Within r2SCAN+rVV10, wurtzite Al0.75Sc0.25N doped with 4.17% In on the cation sites (zero stress, one Al34Sc12In2N48 SQS supercell, coherent switching path through the planar layered-hexagonal structure) is found to have a transition-state volume per cation of 21.72 Å³, a lattice parameter ratio c/a of the transition-state structure of 1.281 and a calculated bandgap (at the transition state) of 2.33 eV.

Within r2SCAN+rVV10, tetragonal (P42/nmc) ZrO2 with La on 6.25% of the cation sites and Nb on 6.25% of the cation sites (clamped to the polar phase's (001) plane at -2% biaxial strain, in its own lowest orientation, one quasi-random Zr28La2Nb2O64 cell) is found to have a volume per cation site of 33.94 Å³ and a (σ_xx + σ_yy)/2 with z along the plane normal, tensile positive of -3.4 GPa.